Calculated properties

compound & space group & system & functional & remark & result & measured \\
\hline
orthorhombic Ba2SiO4 & Pnma & N substituting for O (3-fold site), 1 in 16 & GGA-PBEsol & - & total magnetic moment per cell 1 μ_B & - \\
ordered Sn$_{0.25}$Ge$_{0.75}$ & No. 186 & Ga$_{Ge}$ defect (next to 3 Ge and 1 Sn), doped with 16.7% gallium & rSCAN & - & DOS near E$_{F}$ (about ±0.4 eV) 0.263 states/eV per atom & - \\
Na2Ba6BiSbO12 & R-3 & - & MACE-MPA-0 (machine-learned potential) & - & S-wave velocity of the polycrystalline material 2.483 km/s; Debye temperature derived from elastic moduli 316.1 K & - \\
ordered Sc$_{0.5}$In$_{0.5}$N & No. 166 & Ti$_{In}$ defect, +1.6% biaxial strain in the (0001) plane (cubic {111}), 14.3% Ti substitution & HSE & - & calculated widest band gap in the vicinity of the Fermi level 2.007 eV; calculated highest occupied to lowest unoccupied eigenvalue gap 0.000 eV & - \\
B2 IK(110) slab & - & 9.2 Å thick film & HSEsol & - & calculated E$_{g}$ 3.89 eV & bulk IK (rocksalt, Fm-3m): band gap = 6.0 eV \\
Al$_{2}$CdIn$_{2}$O$_{8}$Zn & No. 44 & - & MACE-MPA-0 (machine-learned potential) & - & volume 12.0 Å^3/atom & - \\
Ga8TeSe7 & P3m1 & neutral Ga vacancy (site 2 of 8), 48-atom cell & PBE+D3(BJ) & - & mean outward displacement of first-shell atoms from the defect site -0.589 angstrom; max. displacement of host atoms 1.169 angstrom & - \\
ordered Ga$_{0.5}$Al$_{0.5}$N(11$\bar{2}$0) slab & No. 160 & 9.5 Å thick film & WC & - & conduction band minimum below the vacuum level 3.77 eV & - \\
lead zirconium titanium oxide (Pb$_{2}$ZrTiO$_{6}$) & No. 99 & Al$_{Pb}$ defect, 1 of 6 replaced & r²SCAN & - & a 5.698 angstrom; lattice parameter c 4.245 angstrom; ⟨d$_{NN}$⟩ (dopant site, 4-fold coordination) 1.809 angstrom; change in average atomic volume -0.061 % & - \\
C$_{10}$Si$_{8}$SnTi & No. 160 & - & GGA-PBE & - & bulk modulus 193 GPa & - \\
Hf2S3Se & P3m1 & neutral Hf interstitial, 24-atom cell, from the pure elements & GGA-PBE & doubtful: it includes the strain energy of another functional's geometry & formation enthalpy -1.19 eV & - \\
ordered InP$_{0.5}$Sb$_{0.5}$(11$\bar{2}$0) slab & No. 156 & 4.4 Å thick film & GGA-PBEsol & - & ionisation energy 5.26 eV & - \\
PbSSeSn(11$\bar{2}$0) slab & No. 156 & 8.2 Å thick film & GGA-PBEsol & - & surface formation energy 0.30 J m⁻² & - \\
B$_{2}$InSb$_{3}$(100) slab & No. 44 & 3.9 Å thick film & GGA-PBE & - & conduction band minimum below the vacuum level 3.82 eV & - \\
AlGa$_{2}$NP$_{2}$ & No. 44 & V$_{N}^{0}$ defect, 30-atom supercell, referenced to the pure elements & PET-OMat-S+D3(BJ) (machine-learned potential) & - & formation enthalpy 2.57 eV & - \\
FeB-type SiTi & - & - & r²SCAN & - & DOS near E$_{F}$ (about ±0.4 eV) 0.337 states/eV per atom & - \\
Ta3NbC4 & R-3m & neutral Ta vacancy (site 1 of 2), 32-atom cell & GGA-PBE & - & DOS near E$_{F}$ (about ±0.4 eV) 0.322 states/eV per atom & - \\
GaAlNAs & P3m1 & neutral Al vacancy, 36-atom cell & LDA & - & DOS near E$_{F}$ (about ±0.4 eV) 0.125 states/eV per atom & - \\
CSi$_{3}$ & No. 115 & - & GFN1-xTB (tight binding) & - & DOS near E$_{F}$ (about ±0.4 eV) 0.108 states/eV per atom & - \\
CeAl3 & - & (111) film, about 10 Å thick, with Y for the outermost Ce & LDA & - & WF 4.05 eV & - \\
zirconium scandium ruthenium phosphide (ZrSc$_{2}$Ru$_{3}$P$_{3}$) & No. 38 & - & WC & doubtful: it includes the strain energy of another functional's geometry & E$_{f}$ -1.22 eV per atom & - \\
BiS$_{3}$Sb & - & Ti$_{Bi}$ defect in a sheet, 1 of 4 replaced & GGA-PBE & doubtful & WF 4.71 eV & - \\
ordered In0.25Ga0.25Al0.5N & P-42m & neutral vacant In site, 32-atom simulation cell & PBE0@PBE & doubtful & calculated widest band gap in the vicinity of the Fermi level 1.621 eV & - \\
copper gallium aluminum selenide (Cu$_{2}$GaAlSe$_{4}$) & No. 82 & V$_{Cu}^{0}$ defect (site 1 of 2), 40-atom supercell, referenced to the pure elements & LDA & doubtful: it includes the strain energy of another functional's geometry & formation enthalpy 0.54 eV & - \\
NiPd intermetallic & No. 166 & - & GGA-PBE & - & DOS near E$_{F}$ (about ±0.2 eV) 1.495 states/eV per atom; average electron speed at the Fermi level 3.032 10⁵ m/s; DOS spin polarization near E$_{F}$ -75.87 %; highest spin moment of any atom 0.798 μ_B & - \\
HfTa2ZrNbC5 & Imm2 & (010) surface, 6.8 Å film & r²SCAN & doubtful: it includes the strain energy of another functional's geometry & surface formation energy 1.57 J m⁻² & - \\
cesium iron sulfide (CsFeS$_{2}$) & No. 44 & P$_{S}$ defect (6-fold site), 1 of 16 replaced & PET-OMat-S (machine-learned potential) & doubtful & energy of substitution 1.00 eV & - \\
titanium molybdenum cobalt silicide (TiMoCo$_{2}$Si$_{2}$) & No. 31 & - & GGA-PBE & - & E$_{f}$ -0.69 eV per atom & - \\
Ga4AlSb5 & R3m & (11-20) surface, 8.8 Å film & GGA-PBE & - & conduction band minimum below the vacuum level 3.98 eV & - \\
tin lead oxide (SnPb$_{3}$O$_{4}$) & No. 107 & sheet, thickness 1 layer & r²SCAN+rVV10 & - & cleavage energy 0.42 J m⁻² & - \\
AlIn$_{3}$NSb$_{3}$ & No. 160 & In$_{Al}^{0}$ defect, biaxial ε$_{∥}$ = +1.2%, (0001) plane in the ordered lattice's basis, cell size 32 atoms & GGA-PBEsol & doubtful: the result may have an error that comes from the set-up or the analysis & mean outward displacement of first-shell atoms from the defect site 0.075 angstrom & - \\
ordered Sn$_{0.5}$Si$_{0.5}$O$_{2}$(010) slab & No. 14 & 9.1 Å thick film & GGA-PBEsol & - & conduction band minimum below the vacuum level 5.82 eV & - \\